Simulation summary

Task: estimate the r²SCAN+U result for SnMn3Ca4O12 (No. 14).
Answer: density 4.84 g cm⁻³

Q: What does r²SCAN+U give for Sr2CoTcO6 (P-1)?
A: The density is 5.83 g cm⁻³ and the energy relative to the most stable decomposition products is -27 meV/atom.

Task: estimate the r²SCAN+U result for Mn2LiHF4 (No. 141).
Answer: density 3.01 g cm⁻³

Q: What does r²SCAN+rVV10 give for In2Ag2GeS6 (No. 9)?
A: The density is 4.67 g cm⁻³, the energy relative to the most stable decomposition products is -3 meV/atom and the cohesive energy Ec is 3.63 eV atom⁻¹.
In experiments on it, the density is 4.6604 g/cm³ (monoclinic, calculated from X-ray cell, X-ray diffraction).